Task: estimate the r2SCAN+rVV10 result for AgZn<sub>2</sub>AlSe<sub>4</sub> (space group I-4).
Answer: shear modulus 23 GPa and Young's modulus 62 GPa

Task: estimate the HSE06 hybrid DFT result for Cu<sub>2</sub>MgSiSe<sub>2</sub>S<sub>2</sub> (space group C2).
Answer: computed least direct gap 2.48 eV, computed band gap with spin-orbit coupling 2.45 eV, density 4.07 g/cm³ and energy above competing phases 8 meV/atom

Task: estimate the r2SCAN+rVV10 result for Ag<sub>2</sub>CdGeTe<sub>3</sub>S(0 0 1) (space group Cm) (remark: may be polar).
Answer: surface energy 0.63 J/m2

Q: What does Boltzmann equation in r2SCAN+U give for Ba3Fe2TeO9 (space group P63/mmc) (temperature: 300) (remark: without scattering by spins)?
A: The mean lattice thermal conductivity in r2SCAN+U at 300 K is 3.50 W/(m K), the lattice thermal conductivity in its worst direction at 300 K by the Boltzmann equation in r2SCAN+U is 3.46 W/(m K) and the ratio of the best direction's lattice thermal conductivity to the worst's at 300 K by the Boltzmann equation in r2SCAN+U is 1.02.

Task: estimate the HSE06 hybrid DFT result for ZrSnO<sub>3</sub> (space group R-3).
Answer: computed least direct gap 3.80 eV

Q: What does r2SCAN+U give for K4Ni3O6 (space group P1)?
A: The volume is 16.2 Å³/atom.

Q: What does HSE06 hybrid DFT give for Li<sub>2</sub>BaTe<sub>2</sub> (space group I4/mmm)?
A: The computed least direct gap is 2.03 eV and the computed band gap with spin-orbit coupling is 1.83 eV.

Q: What does HSE06 hybrid DFT give for RaSrTi<sub>2</sub>O<sub>6</sub> (space group I4mm)?
A: The computed band gap is 3.44 eV.

Q: What does r2SCAN meta-GGA give for Fe<sub>2</sub>Co<sub>3</sub>Al (space group Cmmm)?
A: The largest atomic moment is 3.02 μB, the magnetisation is 1.70 T, the size of the spin polarisation at Fermi level is 97 % and the lead of parallel spins over the best other order is 177 meV per magnetic atom.

Task: estimate the the bands' velocities (r2SCAN, with PBEsol's spin-orbit correction) result for TaMo (space group Cmmm).
Answer: plasma energy in r2SCAN, with any correction for spin-orbit coupling 7.75 eV

Q: What does Meep, on r2SCAN give for PdAuSe4 (space group P2/m)?
A: The wire-grid extinction ratio at 193 nm is 18.3 dB and the wire-grid transmittance at 193 nm is 27 %.

Task: estimate the Boltzmann equation in r2SCAN result for Mg3Se2S (space group Cc).
Answer: ratio of the best direction's lattice thermal conductivity to the worst's at 300 K by the Boltzmann equation in r2SCAN 1.22, lattice thermal conductivity in its worst direction at 300 K by the Boltzmann equation in r2SCAN 11.61 W/(m K), mean width of the phonons, as a share of their frequency, in r2SCAN at 300 K 0.7 % and mean lattice thermal conductivity at 300 K by the Boltzmann equation in r2SCAN 12.84 W/(m K)

Task: estimate the r2SCAN+rVV10 result for Sr2ZnGeSi2 (space group Pmm2, No. 25).
Answer: shear modulus 45 GPa and Young's modulus 108 GPa

Task: estimate the r2SCAN meta-GGA result for Ca<sub>3</sub>Re<sub>4</sub>Ge<sub>4</sub> (space group I-43m).
Answer: largest atomic moment 0.35 μB, magnetisation 0.00 T, size of the spin polarisation at Fermi level 0.00 % and lead of parallel spins over the best other order -9 meV per magnetic atom

Q: What does DFT (PBEsol) give for LiTiPd<sub>6</sub> (space group Fm-3m)?
A: The resistivity at 300 K is 19.3 μΩ cm.

Q: What does HSE06 hybrid DFT give for ZnSnSbP (space group Cc)?
A: The computed least direct gap is 0.93 eV.

Q: What does HSE06 hybrid DFT give for Sr<sub>6</sub>CeO<sub>8</sub> (space group Fm-3m) (remark: without LO-TO splitting)?
A: The highest zone-center phonon is 560 cm-1.

Q: What does HSE06 hybrid DFT give for CdSc2Se4 (space group Fd-3m)?
A: The computed band gap is 1.35 eV.

Task: estimate the r2SCAN meta-GGA result for Fe<sub>8</sub>Ga<sub>2</sub>Si(4 0 -3) (space group C2/m).
Answer: work function 4.57 eV

Task: estimate the r2SCAN+rVV10 result for Ba<sub>4</sub>SI<sub>3</sub> (space group P2/c).
Answer: bulk modulus 30 GPa

Task: estimate the r2SCAN+rVV10 result for Hg<sub>2</sub>SiSe<sub>4</sub> (space group I-42m).
Answer: shear modulus 13 GPa and Young's modulus 36 GPa

Task: estimate the optB86b-vdW result for 2H-WSe<sub>2</sub>.
Answer: density 9.18 g/cm³ and energy above competing phases -553 meV/atom
In the lab, it shows a density of 9.4 g/cm³ (2H).

Q: What does Boltzmann equation in PET-MAD, on a structure that the potential relaxed and DFT didn't give for CaLu<sub>2</sub>O<sub>4</sub> (space group Pnma) (temperature: 300, grain: 20)?
A: The mean lattice thermal conductivity at 300 K by the Boltzmann equation in a learned potential is 3.09 W/(m K), the lattice thermal conductivity in its best direction at 300 K by the Boltzmann equation in a learned potential is 5.51 W/(m K), the lattice thermal conductivity in its worst direction at 300 K by the Boltzmann equation in a learned potential is 1.73 W/(m K), the ratio of the best direction's lattice thermal conductivity to the worst's at 300 K by the Boltzmann equation in a learned potential is 3.18, the mean lattice thermal conductivity with one isotope of each element at 300 K by the Boltzmann equation in a learned potential is 3.09 W/(m K) and the mean width of the phonons, as a share of their frequency, at 300 K by the Boltzmann equation in a learned potential is 3.80 %.

Q: What does HSE06 with spin-orbit coupling where it matters, over all directions give for In<sub>3</sub>SbSe<sub>6</sub> (space group C2/m)?
A: The electron effective mass is 0.43 m_e.